Simulation summary

Compound, Space group, Functional, Remark, Maximum zone-center phonon frequency (no LO-TO splitting) [cm-1]
SrAg2SiTe4, I222, PBEsol, without LO-TO splitting, 346